formula, space group, system, theory, remark, result
thortveitite-type In2Ge2O7, C2/m, "point defect Ca_In, 1 out of 6", GW (G0W0@HSE06), -, theoretical energy gap between occupied and unoccupied states 2.676 eV
SnSi2Ge3, P63mc, "neutral Si vacancy (site 2 of 2), 36-atom cell", BEEF-vdW, -, theoretical energy gap between occupied and unoccupied states 0.000 eV
Se10 Sn4 Ti1, P-3m1, "point defect Sb_Se (site 3 of 5), Sb doping level: 2.5%", optPBE-vdW, -, theoretical energy gap between occupied and unoccupied states 0.000 eV
β-ZrMo2O8, -, "point defect Ta_Mo, 1 out of 8", HSE06, -, theoretical energy gap between occupied and unoccupied states 2.834 eV; net μ_spin per cell 1 μ_B; maximum site-projected spin moment 0.736 μ_B
RbCN4HO, P-1, "point defect P_C, 1 out of 6", r2SCAN50, -, theoretical energy gap between occupied and unoccupied states 5.482 eV; net μ_spin per cell 1 μ_B; maximum site-projected spin moment 0.175 μ_B
Cd2 O4 Sn1, Pbam, "point defect Be_Sn, 1 out of 4", PBEsol, -, theoretical energy gap between occupied and unoccupied states 0.000 eV
In3 N1 P2, Cm, "point defect C_N (site 2 of 2), 1 out of 6", HSE06, -, theoretical energy gap between occupied and unoccupied states 0.000 eV
Bi2OSF2, Pmc21, "Sn substituting for Bi (7-fold site), 1 in 8", RS-DDH, -, theoretical energy gap between occupied and unoccupied states 1.557 eV; net μ_spin per cell 1 μ_B; maximum site-projected spin moment 0.383 μ_B
Al2 As6 B1 Ga3, P1, "point defect Hg_Al (site 1 of 2), 1 out of 4", LDA, -, theoretical energy gap between occupied and unoccupied states 0.000 eV
As3 B1 In2, P3m1, -, r2SCAN-L, -, theoretical energy gap between occupied and unoccupied states 0.000 eV
Cd2 Hg3 Se2 Te3, Cm, -, HSE06, -, theoretical energy gap between occupied and unoccupied states 0.084 eV
laitakarite (Bi4Se3), R-3m, "Zr substituting for Bi (6-fold site), 1 in 16", optPBE-vdW, -, theoretical energy gap between occupied and unoccupied states 0.000 eV
WMoO4, P-6m2, "Ta substituting for W, under +2% of biaxial strain in the (0001) plane, 1 in 4", LDA, -, theoretical energy gap between occupied and unoccupied states 0.000 eV
chalcopyrite AgInSe2, -, "point defect Ir_Ag, 1 out of 8", PBEsol, "doubtful: the moment doesn't fit the electron count, so bands are partly filled on this k-mesh", theoretical energy gap between occupied and unoccupied states 0.000 eV
Se3 Zr1, P21/m, "point defect Co_Se (site 2 of 3), 1 out of 24", LDA, "doubtful: the moment doesn't fit the electron count, so bands are partly filled on this k-mesh", theoretical energy gap between occupied and unoccupied states 0.000 eV
Pb3 S1 Se3 Sn1, Pmm2, "point defect P_Se (site 2 of 3), 1 out of 12", HSE06, -, theoretical energy gap between occupied and unoccupied states 0.000 eV
C1 Ge2 Si13, Cm, -, optB88-vdW, -, theoretical energy gap between occupied and unoccupied states 0.148 eV
In3GaPSb3, P1, "Si substituting for P, 1 in 4", PBEsol, -, theoretical energy gap between occupied and unoccupied states 0.000 eV
K1 O3 Ta1, C2/m, "point defect Zr_Ta, 1 out of 6", SOGGA11-X, -, theoretical energy gap between occupied and unoccupied states 4.942 eV; net μ_spin per cell 1 μ_B; maximum site-projected spin moment 0.515 μ_B
Cu2CdSnTe4, I-42m, -, HSE06, -, theoretical energy gap between occupied and unoccupied states 0.673 eV
Cu1 Li2 O2, C2/m, "point defect N_O, 1 out of 12", HSE06, -, theoretical energy gap between occupied and unoccupied states 1.014 eV; net μ_spin per cell 5 μ_B; maximum site-projected spin moment 0.709 μ_B
P1 Ta1, I41md, "point defect As_P, 1 out of 18", LDA, -, theoretical energy gap between occupied and unoccupied states 0.000 eV
Hg4 Se2 Te3 Zn1, Imm2, -, HSE06, "doubtful: the k-points may have missed a band edge, or a crossing of bands", theoretical energy gap between occupied and unoccupied states 0.117 eV
Al1 Sb1 Te3, P-1, -, SG4, -, theoretical energy gap between occupied and unoccupied states 0.000 eV
Al2 C1 Ta3, P4132, -, vdW-DF2, -, theoretical energy gap between occupied and unoccupied states 0.000 eV
In4P2AsSb, Amm2, "Se substituting for As (site 2 of 2), 1 in 4", AM05, -, theoretical energy gap between occupied and unoccupied states 0.000 eV
B2 Ba1 O6 Pb1, R-3, -, vdW-DF-cx, -, theoretical energy gap between occupied and unoccupied states 2.108 eV
Ba1 Cu6 Se1 Te6, P2, "point defect Bi_Te (site 2 of 4), Bi doping level: 16.7%", HSE06, -, theoretical energy gap between occupied and unoccupied states 0.000 eV
chalcopyrite CuGaTe2, I-42d, "As substituting for Ga, 25% As", WC, -, theoretical energy gap between occupied and unoccupied states 0.140 eV
Cd7S2Se3Te2, Cm, -, vdW-DF3-opt2, -, theoretical energy gap between occupied and unoccupied states 0.000 eV
Al3 Ga2 P8 Sc3, Cmm2, "neutral point defect Ga_P (next to 2 Al, 1 Ga and 1 Sc), periodic cell with 32 atoms", PBEsol, -, theoretical energy gap between occupied and unoccupied states 0.000 eV
As5 In8 N3, Pmm2, "point defect Si_As (site 1 of 3), 1 out of 10", r2SCAN, -, theoretical energy gap between occupied and unoccupied states 0.000 eV